Calculated properties

According to optB88-vdW//rev-vdW-DF2, the dissociation of SiHOCH(CH2N(CH3)2)(CH3)* into SiOCH(CH2N(CH3)2)(CH3)* and H* on Si-terminated NiSi2(111) (remark: the same calculation in rev-vdW-DF2 missed its lab check) has a transition-state energy relative to the adsorbed reactant of 0.31 eV.
At the RPBE//rev-vdW-DF2 level, Ru(CH2CHCH2)* → Ru* + CH2CHCH2* on the Ru(0001) surface shows a transition-state energy relative to the adsorbed reactant of 1.02 eV.
At the r²SCAN+rVV10//rev-vdW-DF2 level, the surface reaction CH3N(CH)CH3_ads → N(CH3)2_ads + CH_ads at the Al/Ni-terminated (110) surface of NiAl (remark: the same calculation in rev-vdW-DF2 missed its lab check) shows a transition-state energy relative to the adsorbed reactant of 0.95 eV.
At the rev-vdW-DF2 level, the dissociation of BHN(C(CH3)(NCH(CH3)2))(CH(CH3)2)* into iPr-amd* and BH* on the Cu(111) surface (iPr-amd: N,N'-diisopropylacetamidinate) (remark: this method missed its lab check) shows a transition-state energy relative to the adsorbed reactant of 1.35 eV.